Compound	Symmetry	Theory	Result
ordered BiTe₀.₅Se₂.₅	Pm, #6	r2SCAN+rVV10	atomic volume 26.4 Å³ per atom
SrGaSn₅	P3m1, #156	r2SCAN meta-GGA	mass per unit volume 5.50 g/cm³; decomposition energy (negative if stable) 12 meV per atom; E_coh per atom 3.26 eV/atom; D(E_F) 0.07 per eV per atom